Simulation summary

Crystal	Case	Functional	Bonded As–As distance [Å]
gaseous As4	name: tetraarsenic	ωB97X-D3(BJ)	2.392